Within LAK on r2SCAN geometries, an O atom (bonded to 4 In; 3.12 Å from the defect) at an O vacancy (charge 0; the missing O was bonded to 4 In; nearest metals In at 2.0 Å, In at 2.0 Å, In at 2.4 Å, In at 2.7 Å and In at 4.0 Å) in amorphous-phase In2O3 (remark: such values missed their lab check; a learned potential made the glass; it may ionize in a larger cell) is found to have a ¹⁷O quadrupole coupling constant (C_Q) of -1.41 MHz.